Calculated properties

WC predicts that BaGa$_3$Sn$_2$ [P-3m1] (remark: doubtful: it includes the strain energy of another functional's geometry) has an energy of mixing from BaSn5 and BaGa5 in the P6/mmm structure of 7.234 meV/atom.